Simulation summary

At the r²SCAN level, an As-for-O substitution in baddeleyite-type HfO2 (at the O site with 3 Hf neighbors (average distance 2.08 Å), spin moment 0 μB in the +5 charge state and 1 μB in the +4 charge state, with the +4 charge state in a metastable structure) (remark: it has rearranged away from the named sites; one charge is never the lowest (negative U); the host also self-traps holes; such energies were too low in their lab check) shows a vertical optical ionization energy, hole to the valence band, initial charge state +5 of 2.98 eV.